Task: estimate the result of a mean-field microkinetic model on rev-vdW-DF2 (worse than guessing on published processes) for thermal ALD of CoSi2 on Co/Si-terminated CoSi2(110) from Co(EtCp)2, then SiH3Cl (doses: 10 Pa for 2 s then 100 Pa for 10 s, with 5 s purges) (remark: this model missed its lab check; growth from the precursor alone may be false; the model has no sink for the precursor's carbon, so any that stays limits growth; saturation is unsure, as dense layers rebuild the surface; no growth of CoSi2, with solid SiC favoured; that may be false, as this functional puts deposition too far uphill; not yet steady).
Answer: net areal density of Co atoms added per cycle at 100 °C 0.00 atoms/nm² and net areal density of Si atoms added per cycle at 100 °C 0.00 atoms/nm²